First-principles data

orthorhombic ZnBi (space group Pbca), (010) face, d_slab = 4.1 Å | WC | electron affinity χ 3.31 eV
cubic perovskite MgRbF3 | HSE06@PBE | theoretical electronic band gap 9.14 eV
CaAl2Si2-type BaCd2As2, (10-11) face, d_slab = 10.4 Å | LDA | electron affinity χ 4.13 eV
wurtzite cuprous chloride | PBE | a-axis length 3.830 Å | c-axis lattice parameter 6.340 Å | crystallographic density Dx 4.081 g/cc | mean nearest-neighbour (NN) spacing 2.341 Å | closest atom–atom distance 2.341 Å; vs experiment: a = 3.91, c = 6.42 Å (wurtzite, high-temperature phase); CuCl (F-43m): density = 4139 kg/m³, or 4.139 g/cm³
4H-copper, (10-10) face, d_slab = 4.5 Å | PBE | mean nearest-neighbour (NN) spacing 2.509 Å | film thickness (nucleus to nucleus) 3.220 Å | closest atom–atom distance 2.502 Å
AlBP2, isolated sheet | PBE | VBM depth below vacuum 5.16 eV
rhombohedral Ga2TeSe (space group R3m), isolated sheet, 1-layer-thick film | PBE+D3(BJ) | enthalpy of formation -0.34 eV per atom
tetragonal Ti2ZrCN2 (space group I4mm), (110) face, d_slab = 4.4 Å | PBEsol | E_vac − EF 2.76 eV